First-principles data

formula & space group & functional & spectral reflectance R(λ) at 450 nm [%] & spectral reflectance R(λ) at 550 nm [%] & spectral reflectance R(λ) at 633 nm [%] & spectral reflectance R(λ) at 650 nm [%] \\
\hline
intermetallic Ni5Ir & No. 189 & r²SCAN & 68 & 68 & 69 & 69 \\
intermetallic CoNi & No. 164 & r²SCAN & 68 & 68 & 69 & 69 \\
ordered VFeCoGe0.5Si0.5 & No. 115 & r²SCAN & 63 & 63 & 62 & 61 \\
tantalum chromium boride TaCr2B6 & No. 191 & r²SCAN & 48 & 48 & 57 & 60 \\